Simulation summary

Q: What does r2SCAN+rVV10 give for a neutral Al-on-Fe antisite (13-fold site) in Fe6Al2B (P-62m) (27-atom cell)?
A: The density of states within about 0.4 eV of the Fermi level is 0.462 states/eV per atom, the spin polarisation near the Fermi level is -53.35 %, the net spin moment of the cell is 39.61 μB and the largest spin moment on one atom is 2.627 μB.

Task: estimate the r2SCAN+rVV10 result for a boron-for-carbon substitution (BC) (site 2 of 8) in Nb3Ti5C8 (No. 160) (with 12.5% boron).
Answer: density of states within about 0.4 eV of the Fermi level 0.241 states/eV per atom

Q: What does r2SCAN+rVV10 give for a vanadium-for-aluminum substitution (11-fold site) in Pt2Al3 (No. 164) (substituted fraction x = 1/27)?
A: The density of states within about 0.4 eV of the Fermi level is 0.215 states/eV per atom, the spin polarisation near the Fermi level is 14.24 %, the net spin moment of the cell is 2.066 μB and the largest spin moment on one atom is 1.896 μB.

Q: What does r²SCAN give for CuPdCo8Ni (No. 8)?
A: The density of states within about 0.4 eV of the Fermi level is 0.787 states/eV per atom, the spin polarisation near the Fermi level is -66.47 %, the largest spin moment on one atom is 2.027 μB and the energy of mixing from Pd2Co8Ni and Cu2Co8Ni in the C2/m structure is -2.057 meV/atom.